First-principles data

[GGA-PBEsol] Zr3C2As (space group P63/mmc), on the lattice of Ti3C2As: room-temperature resistivity = 19.7 micro-ohm cm
[r²SCAN] SrMgTiPt2 (space group I-4m2, No. 119): room-temperature resistivity = 53.0 micro-ohm cm
[GGA-PBEsol] Zr3RhAl3Ge2 (space group P-62m, No. 189): room-temperature resistivity = 163.7 micro-ohm cm
[r²SCAN] Sc2CuAl3 (space group Cm, No. 8), at the lattice parameters of Y2CuAl3: room-temperature resistivity = 52.9 micro-ohm cm
[r²SCAN] Zr2PdN (space group R-3m, No. 166), at the lattice parameters of Ti2PdN: room-temperature resistivity = 26.2 micro-ohm cm
[r²SCAN] L12 Au3Li, at the lattice parameters of Au3Cu: room-temperature resistivity = 7.8 micro-ohm cm
[GGA-PBEsol] CaCuGaAl2 (space group I4mm): room-temperature resistivity = 9.1 micro-ohm cm
[GGA-PBEsol] ZrNb5N6 (space group R32, No. 155): room-temperature resistivity = 23.9 micro-ohm cm
[GGA-PBEsol] Ta5Rh (space group P4/mmm): room-temperature resistivity = 18.6 micro-ohm cm
[r²SCAN] LaNiSi2 (space group R3m, No. 160): room-temperature resistivity = 35.5 micro-ohm cm
[GGA-PBEsol] La3SnC (space group I4mm, No. 107): room-temperature resistivity = 119.2 micro-ohm cm
[r²SCAN] ScRh2Cu (space group P4/mmm, No. 123): room-temperature resistivity = 26.6 micro-ohm cm
[r²SCAN] Lu2AuO2 (space group I4/mmm, No. 139): room-temperature resistivity = 19.6 micro-ohm cm
[GGA-PBEsol] LaRhSiN (space group P4/nmm, No. 129): room-temperature resistivity = 35.9 micro-ohm cm
[GGA-PBEsol] ZrSn2 (space group Fddd, No. 70): room-temperature resistivity = 15.1 micro-ohm cm
[GGA-PBEsol] Zr2MgAl (space group Cmmm): room-temperature resistivity = 26.9 micro-ohm cm